Calculated properties

C₁₆H₁₀HgN₄O₂ (No. 2) (at p = 2 GPa) was studied in r2SCAN+D3(BJ), where its CBM effective mass equals 0.74 m0. Within DFT (r2SCAN), CdMnOS (No. 129) (with the lattice vectors of CdCoOS) is found to have a total magnetic moment per atom of 1.1 μ_B/atom.